PBEsol run on Cr2AlB2 in Cmmm finished: theoretical Eg = 0.00 eV
BLYP run on rhombohedral LaOF finished: theoretical Eg = 4.23 eV
PBEsol run on scheelite-type ZrSiO4 finished: theoretical Eg = 4.25 eV [measured: ZrSiO4 (amorphous): band gap = 6.0 eV]
PBEsol run on CoPt in P63/mmc, spins ferromagnetic finished: theoretical Eg = 0.00 eV [measured: CoPt (P4/mmm): band gap = 0 eV (metallic, no gap)]